Simulation summary

When a W dopant on a Sc site in Sn2Al3RuSc3 (P-62m) (1-in-9 replacement) is calculated with rev-vdW-DF2, the DOS within ~0.4 eV of EF is 0.372 states/eV per atom.
We ran SOGGA on a (1 0 1)-oriented CuAu4 surface (I4/mmm) (8.5 Å thick film) and found that its DOS within ~0.2 eV of EF is 0.321 states/eV per atom.
When a neutral Cd-on-Hg antisite (site 1 of 2) in Zn3Hg2CdTe6 (Pm) (supercell of 24 atoms) is calculated with PBEsol+D3(BJ), the calculated largest Eg near the Fermi energy is 0.357 eV and the calculated ε(lowest unoccupied) − ε(highest occupied) is 0.357 eV.
We ran HSE on a (1 0 0)-oriented SnAuBa surface (Imm2) (4.9 Å thick film) (remark: doubtful: this k-mesh is coarse for a metal) and found that its electron affinity is 2.5 eV.
When a (10-10)-oriented IrNaRb2Br6 surface (P-3m1) (12.7 Å thick film) is calculated with HSE, the electron affinity is 2.5 eV.
We ran GGA-PBEsol on ordered Al1.25Ga0.75GeO5 (P1) (remark: doubtful) and found that its strong optical absorption onset E_onset at 10 μm⁻¹ is 4.902 eV.
When SnAgPd2 (Fm-3m) is calculated with r²SCAN, the formation energy is -0.4 eV/atom.
We ran PET-OMat-S (machine-learned potential) on neutral Ar in an interstitial position in CoIr4La2As3 (P-4m2) (pure-element reservoirs, 30-atom supercell) and found that its energy of formation is 6.3 eV.
We ran r²SCAN on a (1 0 0)-oriented In5Au3Sb surface (Imm2) (9.3 Å thick film) and found that its work function is 4.4 eV.
We ran r²SCAN on Sr2ZnPAs (Cmc21) and found that its effective mass of electrons is 0.18 m_0.
When W2Ti2C3 (C2/m) is calculated with MACE-MPA-0 (machine-learned potential), the formation energy is -0.6 eV/atom.
We ran HSE on AlAu4Pd (Amm2) and found that its calculated band gap Eg is 0.0 eV.
When a Ge dopant on a Sb site (next to 4 Ga) in ordered Ga0.75Al0.25P0.25Sb0.75 (Amm2) (1-in-12 replacement) is calculated with r²SCAN+SOC, the ΔE_sub is 0.5 eV.
We ran GGA-PBEsol on Zn4Sc3Si2 (P-62m) and found that its DOS within ~0.4 eV of EF is 0.352 states/eV per atom, its modulus of rigidity (Hill average) is 77.96 GPa, its Young's modulus (Voigt–Reuss–Hill average) is 187.4 GPa, its elastic tensor component C11 is 193.8 GPa, its elastic tensor component C12 is 49.77 GPa and its elastic tensor component C13 is 67.17 GPa.
We ran rev-vdW-DF2 on Y4TeSe2 (R-3m) and found that its DOS within ~0.4 eV of EF is 0.624 states/eV per atom.
When a (10-10)-oriented Al3PtTi2 surface (P63/mmc) (4.5 Å thick film) is calculated with HSE (remark: doubtful: it includes the strain energy of another functional's geometry), the surface energy σ is 1.7 J/m^2.
We ran r²SCAN+rVV10 on Cu3NiPt2 (C2/m) and found that its atomic volume is 13 Å³/atom.
We ran optB86b-vdW+SOC on ordered MnFe2Mg0.5Zn0.5N (I4/mmm) and found that its DOS within ~0.4 eV of EF is 1.033 states/eV per atom, its highest spin moment of any atom is 2.813 μB and its highest atom-resolved orbital moment mL in absolute value is 0.038 μB.
When a Pd dopant on a P site (site 4 of 4) in β-ZnP2 (P21/c) (with 6.25% palladium) is calculated with HSE12 (remark: doubtful: a missing or small moment may come from starting with too little spin, or none), the calculated ε(lowest unoccupied) − ε(highest occupied) is 0.000 eV, the net spin magnetization integrated over the cell is 0.000 μB and the highest spin moment of any atom is 0.000 μB.
When a neutral Ba vacancy in BaSr (P63/mmc) (36-atom cell, Ba-rich) is calculated with r²SCAN, the energy of formation is 1.1 eV.
We ran r²SCAN on a (0 0 1)-oriented Ca2Sr5 surface (C2/c) (5.3 Å thick film) and found that its work function is 2.5 eV.
We ran r²SCAN on a Ge dopant on a Sn site in SnAu2Ba (P63/mmc) (1-in-8 replacement) and found that its DOS within ~0.4 eV of EF is 0.451 states/eV per atom.
When Cd2ZnMg3Se3Te3 (Cm) is calculated with HSE, the atomic volume is 30 Å³/atom.
When neutral H in an interstitial position in PtSn2TiS8 (P2/m) (pure-element reservoirs, 24-atom supercell) is calculated with optB86b-vdW (remark: doubtful: it includes the strain energy of another functional's geometry), the energy of formation is 0.1 eV.
When the (11-20) surface of BaBePH (P3m1) (13.9 Å film) is calculated with HSE, the film thickness (nucleus to nucleus) is 13.93 Å and the closest atom–atom distance is 1.436 Å.
When a (0 1 0)-oriented InSc2Y3N6 surface (Cmmm) (14.2 Å thick film) is calculated with HSE, the calculated smallest valence-to-conduction band gap at the same k-point is 1.366 eV.
When an As dopant on a S site (next to 1 Mo and 2 W) in MoW2SnS8 (Pmm2) (1-in-16 replacement) is calculated with r²SCAN+D3(BJ), the DOS within ~0.4 eV of EF is 0.294 states/eV per atom.
We ran GGA-PBEsol on an Ag dopant on a Cu site (site 4 of 4) in Al4Cu4Mo3 (Cm) (1-in-12 replacement) and found that its DOS within ~0.4 eV of EF is 0.537 states/eV per atom.
We ran HSE on a Mg dopant on an Ag site in AgPt3 (I4/mmm) (1-in-8 replacement) and found that its ΔE_sub is -2.7 eV.
When SnFe2U2 (P4/mbm) is calculated with HSE (remark: doubtful: it includes the strain energy of another functional's geometry), the formation energy is 0.4 eV/atom.
When the (100) surface of PbSnO3 (C2/m) (6.3 Å film) is calculated with MVS, the electron affinity is 3.8 eV.
We ran MACE-MPA-0 (machine-learned potential) on Nb3CN2 (P21) and found that its formation energy is -0.9 eV/atom.